Simulation summary

| Formula | System | Theory | Remark | Result |
|---|---|---|---|---|
| amorphous mixed oxide of indium, gallium and zinc in the atomic proportions 4:1:1 | Ga atom (bonded to 5 O at 1.88 to 2.22 Å), undefected host, quenched structure no. 5 | r²SCAN | such values missed their lab check; a learned potential made the glass | quadrupole interaction constant C_Q of the ⁷¹Ga nucleus -11.0 MHz; η (EFG) 0.68 |
| zircon (ZrSiO4) | point defect Y(Zr), charge 0, spin 1/2, about C1 symmetry, nucleus: Si with 4 O at 1.60 to 1.66 Å, 1.66 Å from the atom with the most spin | r2SCAN on HSE06 geometries | the defect's images may have set the spin's place; the isotropic part lacks core polarization | isotropic hyperfine constant a(²⁹Si) 22.4 MHz; silicon-29 dipolar hyperfine coupling constant (A∥ − A_iso)/2 -0.61 MHz |
| aminated monoclinic HfO2(001), with 3.8 bridging NH2 and 3.8 bridging OH per nm² | band of the antisymmetric N-H stretch of NH2 bonded to two Hf (one mode per cell) at the reacting site before the step N-H* + SiMe3(NMe2) → N-SiMe3* + HNMe2, 1.1 nm² cell | rev-vdW-DF2 | - | mean length of the bonds involved in the stretch 1.023 Å |
| CH3OH* → CH3O* + H* on Mo(110) precovered with 4.5 N(CH3)2/nm² | simulation cell of 1.12 nm² in the surface plane | rev-vdW-DF2 | not checked against measurements; the layer rearranges into a higher form than its reference, and a lower one may exist | reaction energy E_rxn, non-interacting separate adsorbates -1.66 eV |